Calculations on Cr at a Σ = 19 (116)[1-10] symmetric tilt GB in body-centred cubic Mo (one solute atom per 0.61 nm²) with RPBE (remark: only its sign in r2SCAN was checked against measurements) yield a Rice-Wang embrittlement energy per solute atom, signed negative for embrittlers and positive for cohesion enhancers, solute at its lowest-energy site on either fracture surface of 0.37 eV.
Calculations on Pd at the Mo(110)/bcc Ta(110) coincidence interface (one solute atom per 0.63 nm², matched at 9:8 surface cells, rotated by 19.5°, Ta strained by 1.1% and 1.1%) with r²SCAN (remark: this method missed its lab check; an idealized interface, with no sites tried inside the Ta; an atom of the conductor has entered the other material) yield a Rice-Wang change in cleavage work per impurity atom (negative when embrittling), impurity left on the Mo side of the cleaved interface of -1.28 eV and a Δ(2γ_int), solute on the Mo fracture surface of -0.32 J/m².
With RPBE, we obtain for Zr at the coincidence interface of Rh(111) with Si-terminated 3C-SiC(111) (one solute atom per 0.75 nm², matched at 4:3 surface cells, rotated by 30°, SiC strained by 0.7% and 0.7%) (remark: the same calculation in r2SCAN missed its lab check; an idealized interface, with no sites tried inside the SiC; the conductor would break within itself first) a Rice-Wang change in cleavage work per impurity atom (negative when embrittling), impurity left on the Rh side of the cleaved interface of -0.11 eV.
Calculations on B segregated to the coincidence interface between Rh(111) and Ti(0001) (one solute atom per 1.00 nm², matched at 16:13 surface cells, rotated by 13.9°, Ti strained by 1.6% and 1.6%) with r²SCAN (remark: this method missed its lab check; an idealized interface, with no sites tried inside the Ti; a lower structure may exist; a lower, rearranged form on a fracture surface isn't counted; the conductor would break within itself first) yield a Rice-Wang change in cleavage work per impurity atom (negative when embrittling), impurity left on the Ti side of the cleaved interface of 1.14 eV and a Δ(2γ_int), solute on the Ti fracture surface of 0.18 J/m².
Calculations on Co replacing Si at the Si-terminated 3C-SiC(111)/C54 TiSi2(001) coincidence interface (one solute atom per 0.59 nm², matched at 3:7 surface cells, rotated by 10.7°, SiC strained by 1.6% and 1%, with a the shortest axis and c the longest) with RPBE (remark: the same calculation in r2SCAN missed its lab check; an idealized interface, with no sites tried inside the SiC; includes a transfer of charge that parted faces wouldn't have) yield a ΔW_sep per solute atom (Rice-Wang), solute on the SiC fracture surface, negative for embrittlement of 1.94 eV.
Calculations on C54 TiSi2 with Mn substituted on Si sites at the (131) twin boundary (one solute atom per 0.73 nm², with a the shortest axis and c the longest) with r²SCAN (remark: not checked against measurements) yield a Rice-Wang embrittlement energy per solute atom, signed negative for embrittlers and positive for cohesion enhancers, solute at its lowest-energy site on either fracture surface of -0.33 eV, a change in work of separation per area, solute in the most favourable surface site on either side of the fracture of -0.07 J/m² and a fracture-surface segregation energy, lowest over the sites of both surfaces, relative to substitutional solute in bulk TiSi2 (negative = attractive) of -1.12 eV.
With r²SCAN, we obtain for B at the Σ7 (111) twist grain boundary in fcc Cu (one solute atom per 1.16 nm²) (remark: only its sign was checked against measurements) a free-surface minus interface segregation energy per solute atom (Rice-Wang, negative = embrittling), with the solute at its as-cleaved surface site of 0.86 eV and a work of separation with solute minus that without, per area (solute not moved to another surface site after cleavage) of 0.12 J/m².
Calculations on interstitial F at the metastable form of the coincidence interface of C54 TiSi2(001) with N-terminated TiN(111) (one solute atom per 1.38 nm², matched at 7:19 surface cells, rotated by 4.2°, TiN strained by -3.1% and -3.6%, with a the shortest axis and c the longest) with r²SCAN (remark: this method missed its lab check; an idealized interface, with no sites tried inside the TiN; the clean interface may be only metastable; the fracture surfaces are metastable; the host has moments that may be an artifact; the conductor would break within itself first) yield a ΔW_sep per solute atom (Rice-Wang), solute on the TiN fracture surface, negative for embrittlement of -0.72 eV and a W_sep(segregated) − W_sep(clean) per unit area, solute on the TiN fracture surface of -0.08 J/m².
Calculations on Hf segregated at the Σ7 (21-30)[0001] symmetric tilt grain boundary in hcp Ru (one solute atom per 0.61 nm²) with RPBE (remark: only its sign in r2SCAN was checked against measurements; the host has moments that may be an artifact) yield a Rice-Wang embrittlement energy per solute atom, signed negative for embrittlers and positive for cohesion enhancers, solute at its lowest-energy site on either fracture surface of 0.32 eV.
Calculations on Zr at the coincidence interface of Cu(111) with Ti(0001) (one solute atom per 0.66 nm², matched at 4:3 surface cells, rotated by 30°, Ti strained by -0.6% and -0.6%) with RPBE (remark: the same calculation in r2SCAN missed its lab check; an idealized interface, with no sites tried inside the Ti; the conductor would break within itself first) yield a Rice-Wang change in cleavage work per impurity atom (negative when embrittling), impurity left on the Ti side of the cleaved interface of 0.72 eV.
With RPBE+D4, we obtain for aluminum at the coincidence interface joining Ir(111) to a graphene bilayer (one solute atom per 0.83 nm², matched at 13:16 surface cells, rotated by 13.9°, graphene strained by -0.5% and -0.5%) (remark: the same calculation in r2SCAN missed its lab check; an idealized interface, with no sites tried inside the graphene; its dispersion energy is unsure; its electronic state is unsure) a Rice–Wang ΔW_sep per solute atom (solute on the graphene fracture surface, < 0 if embrittling) of 4.67 eV.
With r²SCAN, we obtain for Ti at the Ir(111)/TiN(001) coincidence interface (one solute atom per 1.02 nm², matched at 16:11 surface cells, rotated by 4.3°, TiN strained by 3.6% and 0.3%) (remark: this method missed its lab check; an idealized interface, with no sites tried inside the TiN) a ΔW_sep per solute atom (Rice-Wang), solute on the TiN fracture surface, negative for embrittlement of 4.98 eV and a W_sep(segregated) − W_sep(clean) per unit area, solute on the TiN fracture surface of 0.78 J/m².
Calculations on Ni at the Rh(111)/TiN(001) coincidence interface (one solute atom per 1.00 nm², matched at 16:11 surface cells, rotated by 4.3°, TiN strained by 2.4% and -0.8%) with r²SCAN (remark: this method missed its lab check; an idealized interface, with no sites tried inside the TiN; the host has moments that may be an artifact) yield a Rice-Wang change in cleavage work per impurity atom (negative when embrittling), impurity left on the Rh side of the cleaved interface of -0.02 eV and a Δ(2γ_int), solute on the Rh fracture surface of 0.00 J/m².
Calculations on Ag segregated at the Σ5 (310)[001] symmetric tilt grain boundary in fcc Ir (one solute atom per 0.94 nm²) with r²SCAN (remark: only its sign was checked against measurements) yield a free-surface minus interface segregation energy per solute atom (Rice-Wang, negative = embrittling), with the solute at its as-cleaved surface site of -0.57 eV and a work of separation with solute minus that without, per area (solute not moved to another surface site after cleavage) of -0.10 J/m².
Calculations on Cl solute at the Ru(0001)∥bcc-Ta(110) CSL interface (one solute atom per 0.76 nm², matched at 6:5 surface cells, rotated by 19.5°, Ta strained by 0.2% and -1.8%) with GGA-PBEsol (remark: the same calculation in r2SCAN missed its lab check; an idealized interface, with no sites tried inside the Ta; the conductor would break within itself first) yield a Rice-Wang change in cleavage work per impurity atom (negative when embrittling), impurity left on the Ru side of the cleaved interface of -4.57 eV.
With GGA-PBEsol, we obtain for Zr at the Rh/TaN coincidence phase boundary, (111) plane of Rh against the Ta-terminated (0001) plane of WC-type TaN (one solute atom per 1.00 nm², matched at 16:13 surface cells, rotated by 13.9°, TaN strained by 1.5% and 1.5%) (remark: the same calculation in r2SCAN missed its lab check; an idealized interface, with no sites tried inside the TaN; the conductor would break within itself first) a Rice-Wang change in cleavage work per impurity atom (negative when embrittling), impurity left on the Rh side of the cleaved interface of -0.46 eV.
With GGA-PBEsol, we obtain for Cu segregated to the coincidence interface between Ir(111) and Ti(0001) (one solute atom per 1.02 nm², matched at 16:13 surface cells, rotated by 13.9°, Ti strained by 2.7% and 2.7%) (remark: the same calculation in r2SCAN missed its lab check; an idealized interface, with no sites tried inside the Ti; the interface's composition is only metastable; a lower structure may exist; the conductor would break within itself first) a Rice-Wang change in cleavage work per impurity atom (negative when embrittling), impurity left on the Ti side of the cleaved interface of -0.01 eV.
Calculations on interstitial N at the coincidence interface of C54 TiSi2(001) with N-terminated wurtzite AlN(000-1) (one solute atom per 0.79 nm², matched at 4:9 surface cells, rotated by 0.1°, AlN strained by 2.5% and 1.9%, with a the shortest axis and c the longest) with GGA-PBEsol (remark: the same calculation in r2SCAN missed its lab check; an idealized interface, with no sites tried inside the AlN; on the faces it's nearly two separate defects; the fracture surfaces are metastable; may depend strongly on the coverage; the conductor would break within itself first) yield a ΔW_sep per solute atom (Rice-Wang), solute on the TiSi2 fracture surface, negative for embrittlement of -0.41 eV.
Calculations on silicon at the Σ5 (310)[001] symmetric tilt grain boundary in bcc tantalum (one solute atom per 1.04 nm²) with GGA-PBEsol (remark: only its sign in r2SCAN was checked against measurements; the cut leaves faces that lie above the crystal's plain ones) yield a free-surface minus interface segregation energy per solute atom (Rice-Wang, negative = embrittling), with the solute at its as-cleaved surface site of -0.46 eV.
Calculations on interstitial B at the Σ3 (112)[1-10] STGB in fluorite CoSi2 (one solute atom per 1.04 nm²) with GGA-PBEsol (remark: not checked against measurements; it's nearly two separate defects in one place; the fracture surfaces are metastable) yield a Rice-Wang embrittlement energy per solute atom, signed negative for embrittlers and positive for cohesion enhancers, solute at its lowest-energy site on either fracture surface of -1.06 eV.
With RPBE, we obtain for Mg substituting for Ir at the Σ3 (112)[1-10] symmetric tilt grain boundary in CsCl-type IrAl (one solute atom per 0.88 nm²) (remark: not checked against measurements) a Rice-Wang embrittlement energy per solute atom, signed negative for embrittlers and positive for cohesion enhancers, solute at its lowest-energy site on either fracture surface of -1.79 eV.
With RPBE, we obtain for Ru at the W(001)/TiN(001) coincidence interface (one solute atom per 0.80 nm², matched at 8:9 surface cells, rotated by 45°, TiN strained by -0.2% and -0.2%) (remark: the same calculation in r2SCAN missed its lab check; an idealized interface, with no sites tried inside the TiN) a ΔW_sep per solute atom (Rice-Wang), solute on the TiN fracture surface, negative for embrittlement of 3.72 eV.
With r²SCAN, we obtain for N at the Ir(111)/β-Si3N4(0001) coincidence interface (one solute atom per 1.60 nm², matched at 25:3 surface cells, rotated by 30°, Si3N4 strained by 3.2% and 3.2%) (remark: this method missed its lab check; an idealized interface, with no sites tried inside the Si3N4; may include a gain of the host's own; the fracture surfaces are metastable) a Rice-Wang change in cleavage work per impurity atom (negative when embrittling), impurity left on the Ir side of the cleaved interface of -0.41 eV and a Δ(2γ_int), solute on the Ir fracture surface of -0.04 J/m².
With r²SCAN, we obtain for Cl replacing Cu at the metastable variant of the coincidence interface between θ-CuAl2(001) with Al termination and WC-type TaN(0001) with Ta termination (one solute atom per 1.08 nm², matched at 3:15 surface cells, rotated by 15°, TaN strained by 0.1% and -3.7%) (remark: this method missed its lab check; an idealized interface, with no sites tried inside the TaN; the clean interface may be only metastable; may depend strongly on the coverage; the fracture surfaces are metastable; the host has moments that may be an artifact; the conductor would break within itself first) a ΔW_sep per solute atom (Rice-Wang), solute on the CuAl2 fracture surface, negative for embrittlement of -3.46 eV and a W_sep(segregated) − W_sep(clean) per unit area, solute on the CuAl2 fracture surface of -0.51 J/m².